formula, symmetry, system, theory, remark, result
tetragonal Zn2SnO4 (dizinc stannate), P4_122, "Pb_Zn, 4c site, 4-fold coordinated by oxygen, average site–O distance 1.99 Å", DD-RSH-CAM, -, zero phonon line (hole capture at charge +1) 2.67 eV; relaxation energy (hole capture at charge +1) 1.11 eV; mean phonon energy (hole capture at charge +1) 71 meV; lower bound on the Huang Rhys factor (hole capture at charge +1) 15.6; classical barrier to nonradiative capture (hole capture at charge +1) 0.54 eV; emission peak if radiative (hole capture at charge +1) 1.55 eV
bare (010) face of beta-phase Ga2O3, -, "reaction Ga(tfac)2* + Htfac(g) → Ga(tfac)3* + H* (on O) (tfac = trifluoroacetylacetonate) at a top Ga atom (originally bonded to 3 O), surface unit cell of 1.37 nm²", ωB97M-V//r2SCAN+rVV10, "not checked against measurements; a state may be metastable; crowded by its periodic images; the surface is metastable, as it has a lower form", reaction energy of the ligand's uptake -2.47 eV
rutile tin(IV) oxide, P4_2/mnm, "V_Sn–V_O center, most stable configuration of each charge state", r2SCAN, the supercell may bias an open shell's anisotropy; not checked against measurements, "slope of the formation energy with tensile biaxial strain in the (001) plane (charge -1, Fermi level at the valence band top) -152 meV/%; slope of the formation energy with tensile strain under uniaxial stress along [100] (charge -1, Fermi level at the valence band top, minimum over orientations) -43 meV/%; slope of the formation energy with tensile strain under uniaxial stress along [100] (charge -1, Fermi level at the valence band top, maximum over orientations) -18 meV/%"
ZnInGaO4, R3m, interstitial As, r2SCAN with HSE06 band edges, a lower state may be missing, lowest stable charge 0.00 e
wet-etch step in which OH⁻(aq) breaks the Ge-Ge bond of Ge(SiH3)2(OH)-GeH3 (cluster model of SiGe), -, "3 added explicit waters, c(etchant) = 1 mol/L, along the associative path", r2SCAN-D4/SMD//B3LYP-D4, this method missed its lab check; ωB97M-V's barriers for Ge and SiGe are far above those from measured etch rates, "Gibbs energy barrier at 25 °C (largest rise from the reactants or any minimum reached first) 88.6 kJ/mol; log10 of the Eyring rate per bond in s⁻¹ (25 °C, 1 mol/L of etchant) -2.7"
gaseous tetramethoxotin (Sn(OMe)4), -, "O atom (bonded to C and Sn; one of 4 alike), isolated molecular species", r2SCAN on r2SCAN+rVV10 geometries, -, "Bader charge of O (ground state) -1.16 e; Bader charge of O (with the core hole, counting its charge) -0.67 e"
trigonal W2C (tungsten hemicarbide), P-31m, Cu_W, RPBE on r2SCAN geometries, not checked against measurements, solution energy (against bulk Cu and bulk W) 1.15 eV
"free-standing Hf0.5Zr0.5O2 slab (parent phase: polar orthorhombic Pca21, orientation: (001), cation layers: 2)", -, "polar axis along c, alternating Hf and Zr planes, 2 H2O adsorbed on each surface and 1 H⁺ transferred from the positive to the negative surface per 26 Å² cell", r2SCAN+rVV10, not checked against measurements, mean cation Bader charge in cation layer 1 (counted from the polarization's positive face) 2.68 e; mean cation Bader charge in cation layer 2 (counted from the polarization's positive face) 2.68 e
"wz-AlN:Mg,Ge with 8.33% Mg and 8.33% Ge as percentages of all cation sites", -, "no applied stress, one SQS realization with cell contents Al40Mg4Ge4N48, uniformly poled (one domain)", LDA, not checked against measurements, "piezoelectric constant e33 1.60 C/m²; piezoelectric constant e31 -0.64 C/m²; piezoelectric constant e15 -0.37 C/m²; piezoelectric constant e31,f of a clamped film -1.14 C/m²"
ε-cobalt monosilicide, -, r2SCAN-relaxed structure, HSE06 + Boltzmann transport with a constant relaxation time, "the same calculation in r2SCAN missed its lab check on Hall coefficients for a constant mean free path; its Fermi surface is small, so slight doping could change this greatly; may not be converged", ordinary weak-field Hall coefficient at 295 K (negative if electron-like) -522 ×10⁻¹⁰ m³/C
a (001) superlattice of perovskite SrTiO3 and BaTiO3, -, "1 and 3 cation planes in turn, stress-free, space group Cm, pseudocubic axes a ≤ b, single domain at 0 K and fixed strain", PBEsol, "the same calculation in r2SCAN+rVV10 missed its lab check; functionals disagree over twofold along one direction; the cell is polar, so this may be a frozen ferroelectric's response; omits the quantum motion that keeps real SrTiO3 non-polar", mean static permittivity 75.9; static permittivity normal to the layers 69.2; static permittivity along a 79.3; static permittivity along b 79.3; static permittivity along c 69.1
amorphous In-Ga-Zn oxide (In:Ga:Zn = 4:2:3), -, "In atom (bonded to 6 O at 2.11 to 2.32 Å), defect-free, quenched sample 5", LAK on r2SCAN geometries, "such values missed their lab check, which had only other elements; a learned potential made the glass", quadrupole coupling C_Q of ¹¹⁵In -132 MHz
"Si0.5Ge0.5(100)-(2×1), with one Cl on each dimer atom", -, "etch step (*Ge)2GeCl2 + Cl2(g) → (*Ge)GeCl3 + *GeCl (Cl2 breaking the Ge-Ge back bond; once the site has reacted with 1 Cl2), at a site where one Ge atom starts bonded to Cl at 2.14, Cl at 2.25, Ge at 2.43, Ge at 2.53 Å, 1.22 nm² cell", ωB97M-V//r2SCAN+rVV10, r2SCAN+rVV10 missed its lab check on barriers; a lower path may exist; includes the strain of a crowded layer; one random arrangement of the alloy, activation barrier (from the adsorbed state) 0.48 eV; transition-state energy (relative to the separated reactants) 0.29 eV; reverse barrier 2.72 eV; overall barrier (largest rise from any state to a later one) 0.48 eV
otherwise H-covered Si(001)-2×1, -, "reaction SiHCl(g) → SiHCl* (addition to dangling bonds; the Si atom bridges the two sites) at the two atoms of one dimer (bare Si and bare Si), 2.36 nm² cell", HSE06-D3(BJ)//r2SCAN+rVV10, not checked against measurements, reaction energy (from the separated reactants to the product) -3.37 eV
the gas-phase dissociative electron attachment e⁻ + SiH(CF3) → Si(CF3) + H⁻, -, -, B2GP-PLYP-D3(BJ)//ωB97X-D3(BJ), not checked against measurements, thermochemical threshold energy at 0 K 2.66 eV
interstitial F in a stack of amorphous SiO2 between Mo(110) electrodes with 1.8 more O per nm², -, "interface 1, 1.7 Å from the electrode's surface plane, 8.9×10¹³ /cm²", r2SCAN, one site in one model; includes a wider rearrangement of the stack; only its sign was checked against measurements, shift of the electron barrier (positive if the effective work function rises) 0.02 eV
amorphous HfO2 with 6.7 OH per nm², -, "reaction MoO2Cl2 → MoO2Cl* + Cl* at a full inhibitor layer of trimethoxy(propyl)silane (bound by Si(nPr)(OMe)3 + H* → SiC5H13O2* + CH4O; 2.5 per nm²), less one molecule per cell,, 1.19 nm² cell, gas at 10 Pa", transition-state theory on r2SCAN+rVV10, "not checked against measurements; from a constrained structure, not a true saddle; one patch of a glass that a learned potential made; with estimated vibrations", log10 of the prefactor of the reaction from the adsorbed state in s⁻¹ (400 °C) 12.5; log10 of the rate constant of the reaction from the adsorbed state in s⁻¹ (400 °C) 9.5
H-doped Σ17(410)[001] symmetric tilt grain boundary in fcc Cu, -, 1 solute atom per 0.79 nm², RPBE, only its sign in r2SCAN was checked against measurements, Rice-Wang change in the work of separation per solute atom (negative if embrittling) (solute left where the cleavage finds it) -0.32 eV
Ta_2 cluster adsorbed on the α-cristobalite SiO2(101) surface at a coverage of 4.9 single silanols/nm², -, "most stable structure located, not reacted with the substrate", HSE06+D3(BJ)//r2SCAN+rVV10, the same calculation in r2SCAN+rVV10 missed its lab check; may include a change of the surface itself; rests on an intact structure that is metastable against reacting with the surface, binding energy per atom against isolated adatoms (positive if bound) 1.79 eV; energy to detach one atom as an isolated adatom 3.59 eV; binding energy per atom against free atoms (positive if bound) 2.94 eV
wurtzite GaN, P63mc, "Co on Ga's site, charge -1, 3 unpaired electrons, no free-carrier scattering, 1e20 defects/cm³, averaged over directions", PBEsol (partly with r2SCAN force constants) + T-matrix and Boltzmann transport, the same calculation in r2SCAN missed its lab check on dopants that give free carriers; the defect's scattering is probably a little low; leaves out scattering by the defect's spin or reorientation, lattice thermal conductivity at 300 K (with only the defect's force-constant change) 160 W/(m K)
O-site N in amorphous In-Zn mixed oxide ([In]:[Zn] = 2:1), -, "at an O site with original In–O bond lengths of 2.09, 2.09 and 2.12 Å, EF at the CBM, referenced to ½N2 and ½O2", HSE06 (relaxed in HSE06), "a learned potential made the glass; not checked against measurements, and a related check on crystals missed; one site in one model; includes a lasting rearrangement of the glass", formation energy (charge -1) 4.40 eV
interstitial O near the a-Al2O3/a-InGaZnO4 interface, -, "5.3 Å into the amorphous InGaZnO4 from interface 2, bonded to 1 Ga + 1 O + 1 Zn at charge +2, bonded to 1 Ga + 2 In at charge -2", HISS, one site in one model; the defect moves or rebonds away from this site; its depth differs with its charge; the same calculation in HSE06 missed its lab check, transition level above valence band of amorphous InGaZnO4 (+2/+1) 1.54 eV
gaseous BOCl2, -, name: dichlorooxoboron, PBE0-D3(BJ)//ωB97X-D3(BJ), "not checked against measurements; not a one-electron transition, so may not be a spectrum's first strong band", vertical ionization energy 11.98 eV
"single Ru adatom on Ru(0001), with a full layer of H in fcc hollows", -, -, RPBE, "the same calculation in r2SCAN+rVV10 missed its lab check on metal adatoms; the adatom is metastable, as it's lower once it enters or rearranges the surface; functionals disagree on its spin", adsorption energy from the free atom (negative if bound) -3.433 eV
amorphous In-Ga mixed oxide with a molar In-to-Ga ratio of 3:1, -, "O atom (bonded to 2 In and 1 Ga; 3.65 Å from the defect) at interstitial H (charge -1; as a hydroxyl; nearest metals In at 2.6 Å, In at 2.8 Å, In at 2.8 Å, In at 2.9 Å and Ga at 3.0 Å)", HSE06 on r2SCAN geometries, "such values missed their lab check; a learned potential made the glass; the structure isn't a minimum in HSE06; it may ionize in a larger cell; metals trap two of the electrons, and in HSE06 such forms are almost never as stable as charge +1; includes a lasting rearrangement of the glass", quadrupole coupling C_Q of ¹⁷O 4.24 MHz
aqueous oxidation of the Ge-Ge bond of GeH2(GeH3)-GeH3 (a cluster model of germanium) by H2O2 with F⁻, -, "concerted oxidation pathway, 3 extra explicit waters, 1 mol L⁻¹ pre-associated etchant", LC-ωPBE-D3(BJ)/SMD//B3LYP-D4, this method missed its lab check; ωB97M-V's barriers for Ge and SiGe are far above those from measured etch rates, "Gibbs energy barrier at 25 °C (largest rise from the reactants or any minimum reached first) 200.1 kJ/mol; log10 of the Eyring rate per bond in s⁻¹ (25 °C, 1 mol/L of preassociated etchant) -22.3"
reaction CN* → C* + N* on Si-terminated C49-TiSi2(021) (axes a < c < b), -, -, r2SCAN+rVV10//rev-vdW-DF2, the same calculation in rev-vdW-DF2 missed its lab check, activation barrier from the adsorbed reactant 0.68 eV
electron-impact fragmentation of Co(SiH3)(CO)3 gas into the positive ion Co(CO)3⁺ and the negative ion SiH3⁻, -, -, PBE0-D3(BJ)//ωB97X-D3(BJ), not checked against measurements; the double hybrid and the other functionals disagree, thermochemical threshold energy at 0 K 7.86 eV
the gas-phase reaction Rh(C5Me5)(CO)2 → Rh(CO)2 + C5Me5, -, -, ωB97M-V//PBE0-D3(BJ), "not checked against measurements; unsure, as CCSD(T) disagrees", bond dissociation enthalpy at 298 K 356.7 kJ/mol; Gibbs energy of reaction at 298 K and 1 bar 289 kJ/mol; Gibbs energy of reaction at 500 K and 1 bar 243 kJ/mol; Gibbs energy of reaction at 700 K and 1 bar 198 kJ/mol
the first transition state in the aqueous cleavage of the B-O bond of B(OH)2-OSi(OH)3 (a cluster model of borosilicate glass) by water (helped by NH3), -, "3 further explicit waters, etchant at 1 mol/L, associative path; at this point: B-O forms and H transfer", ωB97M-V/SMD//B3LYP-D4, -, B-O Wiberg bond order (bond to the leaving group) 0.89; intrinsic atomic orbital charge on the central B 0.92 e; intrinsic atomic orbital charge on the leaving O -0.88 e; B-O Wiberg bond order (forming bond) 0.28
*CH3C(O)O → *CH2C(O)O + *H on Ir(111) predosed with oxygen to 9.7 atoms nm⁻², -, 1.03 nm² surface supercell, optB88-vdW//rev-vdW-DF2, "the same calculation in rev-vdW-DF2 missed its lab check on clean surfaces' barriers; the barrier may be too high, as the path starts above the reactants' lowest state; the layer rearranges into a higher form than its reference, and a lower one may exist; the search may have missed a lower arrangement of the layer", "energy of the transition state less that on the clean surface, both relative to the gas 1.34 eV"
a-InGaZnO (In:Ga:Zn = 2:1:1), -, "O atom (bonded to 3 In and 1 Zn; 3.24 Å from the defect) at interstitial H (charge +1; as a hydroxyl; nearest metals Zn at 2.6 Å, In at 2.6 Å, In at 2.6 Å, Zn at 3.0 Å and Ga at 3.0 Å)", r2SCAN, "not checked against measurements; a learned potential made the glass; without the cell's charged background, about 0.2 eV higher per unit of positive charge; with the core hole its sign may differ", initial-state O 1s binding-energy shift (relative to its element's mean in the defect-free film) 0.10 eV; initial-state O 1s binding-energy shift (relative to the same atom without the defect) 0.10 eV